At the r2SCAN level, an In atom (bonded to 5 O; 3.57 Å from the defect) at interstitial H (charge +1; as a hydroxyl; nearest metals Zn at 2.6 Å, In at 2.6 Å, In at 2.7 Å, Ga at 3.4 Å and Ga at 3.4 Å) in amorphous InGaZnO4 (cooled at 270 K/ps) (remark: such values missed their lab check, which had only other elements; a learned potential made the glass; the sign means little, as η is near 1) shows a quadrupole coupling C_Q of ¹¹⁵In of 207 MHz and a field-gradient asymmetry η of 0.91.